First-principles data

monoclinic GaAl₂N₃ [Cm, no. 8]
functional: GLLB-SC
hole mass (harmonic mean over directions): 0.755 m_e

rhombohedral ScGaO₃ [R32, no. 155], at p = 4 GPa
functional: GGA-PBE
remark: doubtful
hole mass (harmonic mean over directions): 1.447 m_e

trigonal Lu₂Ge₂O₅ [P3̄m1, no. 164]
functional: GGA-PBE
hole mass (harmonic mean over directions): 1.694 m_e

monoclinic Ga₃AlPAs₃ [Cm, no. 8], +2.4% biaxial (010) strain at constant perpendicular cell length
functional: GGA-PBEsol
hole mass (harmonic mean over directions): 0.109 m_e
energy relative to the unstrained cell: 13.13 meV/atom
mean in-plane stress, positive in tension: 3.906 GPa

NASICON-type RbSn₂P₃O₁₂, -0.8% axial strain in the [0001] direction
functional: r2SCAN meta-GGA
remark: doubtful
hole mass (harmonic mean over directions): 7.019 m_e

W4Se7Te [P3m1], +3% biaxial strain in the (0001) plane, other dimensions held
functional: GFN1-xTB (tight binding)
hole mass (harmonic mean over directions): 0.682 m_e
energy relative to the unstrained cell: 20.04 meV/atom
mean in-plane stress, positive in tension: 5.323 GPa

monoclinic ZrSi₂O₆ [C2, no. 5], -1% axial strain in the [100] direction
functional: RPBE
hole mass (harmonic mean over directions): 4.259 m_e
energy relative to the unstrained cell: 0.320 meV/atom
uniaxial stress, positive in tension: -0.619 GPa

tetragonal Ba₃O₂S [I4/mmm, no. 139]
functional: DFT-LDA
remark: doubtful
hole mass (harmonic mean over directions): 1.054 m_e